{"compound": "Ba₂AuO₂F", "space_group": "R-3m", "method": "DD-r2SCANH", "calculated Eg [eV]": 4.53}
{"compound": "RaAuSF", "space_group": "P4/nmm", "system": "same cell size and shape as RaAgSF", "method": "HISS", "calculated Eg [eV]": 1.59}
{"compound": "Li₂CdSnTe₃Se", "space_group": "Cm", "method": "HISS", "calculated Eg [eV]": 1.91}
{"compound": "LiInTe₂", "space_group": "P-3m1", "system": "uniaxially strained by -0.75% along [11-20]", "method": "GW (G0W0@HSE06)", "calculated Eg [eV]": 0.90, "experimental value": "unstrained LiInTe2 (tetragonal, I-42d): band gap 1.5 eV (direct)"}
{"compound": "AlInGaAsP2", "space_group": "C2221", "method": "DD-r2SCANH+SOC", "calculated Eg [eV]": 2.18}
{"compound": "GaAlN₂", "space_group": "Cm", "system": "[100] axis strained by +2.25%, remaining dimensions unchanged", "method": "DFT-HSE06", "calculated Eg [eV]": 4.07}
{"compound": "SrIn₂I₄", "space_group": "C2/m", "system": "under 4 GPa pressure", "method": "AM05", "calculated Eg [eV]": 1.54}
{"compound": "Al₂Te₅", "space_group": "I4/m", "method": "PBEsol+D3(BJ)-ATM", "calculated Eg [eV]": 1.13}